Computed values

With PBEsol (partly with r2SCAN force constants) + T-matrix and Boltzmann transport, we obtain for a vacancy on the In sublattice of GaInZnO4 (space group R3m) (ordered approximant, net defect charge -3 e, 1×10²⁶ defects/m³, e-ph scattering omitted) (remark: the same calculation in r2SCAN missed its lab check on dopants that give free carriers; the defect's scattering is probably a little low; the real, disordered material conducts heat much less well; a lower structure may have been missed; this charge state may not be the stable one) an avg. phonon-defect relaxation rate 1/τ_def (f = 1.5 THz) of 17 ns⁻¹.